Simulation summary

At the r²SCAN level, an O atom (bonded to 2 In and 2 Ga; 2.84 Å from the defect) at interstitial H (charge +1; as a hydroxyl; nearest metals Ga at 2.3 Å, Ga at 2.4 Å, Ga at 2.5 Å, In at 3.1 Å and In at 3.2 Å) in amorphous In-Ga-O with In:Ga = 1:5 (remark: such values missed their lab check; a learned potential made the glass) shows a ¹⁷O QCC (C_Q) of 2.13 MHz and an asymmetry ηQ of the quadrupole coupling tensor of 0.74.
At the HSE06 on r2SCAN geometries level, an O atom (bonded to 1 In, 1 Ga and 1 Zn; to 2 In and 1 Ga without the defect; 2.49 Å from the defect) at interstitial H (charge -1; as H on metal; nearest metals In at 1.8 Å, In at 1.8 Å, Ga at 2.7 Å, Ga at 3.1 Å and In at 3.2 Å) in a-InGaZnO₄ (remark: such values missed their lab check; a learned potential made the glass; usually not the lowest form at this charge) shows a ¹⁷O QCC (C_Q) of 4.59 MHz.
According to r²SCAN, an O atom (bonded to 3 Ga; 2.89 Å from the defect) at interstitial H (charge -1; as a hydroxyl; nearest metals Ga at 2.5 Å, Ga at 2.5 Å, Ga at 2.8 Å, Ga at 3.0 Å and Ga at 3.0 Å) in a-Ga₂O₃ (remark: such values missed their lab check; a learned potential made the glass; metals trap two of the electrons, and in HSE06 such forms are almost never as stable as charge +1; includes a lasting rearrangement of the glass; the sign means little, as η is near 1) has a ¹⁷O QCC (C_Q) of 5.03 MHz and an asymmetry ηQ of the quadrupole coupling tensor of 0.90.
According to LAK on r2SCAN geometries, an O atom (neighbours Zn at 2.00 Å (which has 5 O), In at 2.10 Å (4 O), In at 2.30 Å (5 O), In at 2.31 Å (5 O); 2.6 Å from the defect) at an O vacancy (charge 0; the missing O was bonded to 1 In, 1 Ga and 1 Zn; nearest metals Ga at 1.6 Å, Zn at 1.7 Å, In at 2.3 Å, In at 3.0 Å and Zn at 3.1 Å) in a-InGaZnO (In:Ga:Zn = 4:2:3) (remark: such values missed their lab check; a learned potential made the glass) has a ¹⁷O QCC (C_Q) of -3.16 MHz and an asymmetry ηQ of the quadrupole coupling tensor of 0.33.
At the r²SCAN level, an O atom (bonded to 2 In and 2 Ga; to 2 In and 1 Ga without the defect; 3.00 Å from the defect) at an O vacancy holding one H (charge -1; as H on metal; the missing O was bonded to 2 Ga and 1 Zn; nearest metals Ga at 1.7 Å, Ga at 1.9 Å, Zn at 2.4 Å, Ga at 2.6 Å and Ga at 3.7 Å) in a-InGaZnO (In:Ga:Zn = 2:1:1) (remark: such values missed their lab check; a learned potential made the glass; the structure isn't a minimum in HSE06; metals trap two of the electrons, and in HSE06 such forms are almost never as stable as charge +1) shows a ¹⁷O QCC (C_Q) of 4.71 MHz and an asymmetry ηQ of the quadrupole coupling tensor of 0.20.
According to HSE06 on r2SCAN geometries, an O atom (bonded to 1 Ga and 2 Zn at 1.85 to 1.95 Å) in a-InGaZnO (In:Ga:Zn = 1:1:2) (defect-free, melt-quenched sample 5) (remark: such values missed their lab check; a learned potential made the glass) has a ¹⁷O QCC (C_Q) of 4.60 MHz.
According to HSE06 on r2SCAN geometries, an O atom (bonded to 2 In and 1 Ga; 3.00 Å from the defect) at interstitial H (charge +1; as a hydroxyl; nearest metals Ga at 2.4 Å, Zn at 2.8 Å, In at 2.8 Å, In at 3.4 Å and In at 3.5 Å) in a-InGaZnO (In:Ga:Zn = 2:3:1) (remark: such values missed their lab check; a learned potential made the glass) has a ¹⁷O QCC (C_Q) of -4.13 MHz.
According to HSE06 on r2SCAN geometries, an O atom (bonded to 3 In and 1 Zn; 3.37 Å from the defect) at an O vacancy (charge +2; the missing O was bonded to 3 In and 1 Zn; nearest metals In at 2.5 Å, In at 2.5 Å, In at 2.6 Å, Zn at 2.7 Å and In at 3.3 Å) in a-InGaZnO (In:Ga:Zn = 10:1:1) (remark: such values missed their lab check; a learned potential made the glass) has a ¹⁷O QCC (C_Q) of -1.93 MHz.